Computed values

## ZnSiO<sub>3</sub> (space group No. 38)
PBE0+SOC results
computed E<sub>gap</sub>: 5.62 eV

## CrB4 (space group Pnnm)
LDA results
remark: doubtful: it includes the strain energy of another functional's geometry
heat of formation: -0.35 eV per atom

## Cs<sub>2</sub>PdBr<sub>4</sub> (space group No. 139)
r²SCAN-L results
computed E<sub>gap</sub>: 1.48 eV

## InGaAl3N5 (space group Imm2)
PET-OMat-S (machine-learned potential) results
volume: 11.8 Å³ per atom